DFT results

* ordered PbS0.25Se0.75 (P4/mmm, No. 123), (110) surface, 12.1 Å thick film: GGA-PBE (remark: doubtful: the k-points may have missed a band edge, or a crossing of bands) CBM depth below vacuum 3.3 eV
* CuAgBr2 (P-4m2), neutral Br vacancy, 32-atom cell, from the pure elements: GGA-PBEsol formation enthalpy 2.0 eV
* ordered Ga0.5Al0.5As (Cm, No. 8), neutral point defect V_As (site 2 of 4), biaxial ε∥ = -0.8% in (100) ({0001} in hexagonal indices), 32 atoms/cell: GGA-PBEsol computed energy gap between occupied and unoccupied states 0.000 eV
* Mn6MgInC2 (Fm-3m): GGA-PBEsol net spin moment 1.0 Bohr magnetons per atom
* Cu3Au-type Ag3Au: RPBE volume 19 Å^3/atom
* Ga5NP3As (Imm2), (100) surface, 7.5 Å film: optB88-vdW CBM depth below vacuum 4.7 eV
* CdZn2O3 (Cmc21, No. 36), neutral point defect Cd_i, 24-atom host supercell, chemical potentials taken from the elemental phases: MACE-MPA-0+D3(BJ) (machine-learned potential) formation enthalpy 3.3 eV
* Ag2O (P42/nnm), under +1.5% of biaxial strain in the (001) plane: GGA-PBEsol lattice constant a 4.786 angstrom, c 4.575 angstrom
* TiGeSi, slab model of the (001) surface, around 9 Å in thickness, indices relative to the ordered structure's axes, outermost Ge exchanged for Pd: GGA-PBEsol average distance from each atom to its closest neighbor 2.541 angstrom, vertical height h between the lowest and highest atoms 6.827 angstrom, dNN between a substituted site and the rest of the film 2.651 angstrom
* Pb8SSe3Te4 (C2/m, No. 12): GFN1-xTB (tight binding) polycrystalline shear modulus in the Voigt-Reuss-Hill approximation 49.20 GPa, E_Hill 126.6 GPa, Poisson's ratio (Hill) 0.286
* Pd3PtAs8 (R-3, No. 148): PET-OMAD-S (machine-learned potential) polycrystalline shear modulus in the Voigt-Reuss-Hill approximation 61.13 GPa, E_Hill 157.5 GPa, highest Γ-point phonon frequency of the simulation cell 264.7 1/cm, energy relative to the composition-weighted average of PtAs2 and PdAs2 in their Pa-3 forms -1.303 meV/atom, Poisson's ratio (Hill) 0.288, longitudinal sound speed in the polycrystalline material 4.892 km/s
* ordered Sc0.5Al0.5N (P3m1, No. 156), neutral point defect Cu_i, supercell of 36 atoms: GGA-PBEsol (remark: doubtful) total spin moment per cell 0.321 μB, largest local spin magnetic moment μ_spin 0.052 μB